Computed values

At the DFT (r2SCAN) level, an isolated Pt impurity in FeCo (Fd-3m) shows a solution enthalpy ΔH_sol of platinum of -0.21 eV, a platinum solution energy E_sol at saturation of 0.21 eV and a volume change per Pt solute atom of 5.1 Å^3.